Computed values

compound  method  remark  rate per path of hopping in the easiest direction (25 °C) [s⁻¹]  rate per path of hopping in the easiest direction (100 °C) [s⁻¹]  rate per path of hopping in the easiest direction (250 °C) [s⁻¹]  rate per path of hopping in the easiest direction (400 °C) [s⁻¹]
lone Cu ad-atom on Zr(0001)  transition-state theory on PBEsol  the same calculation in r2SCAN+rVV10 missed its lab check on barriers; only a scale, as the barrier is under 3 kT  2.8e+11  4.1e+11  6.3e+11  8e+11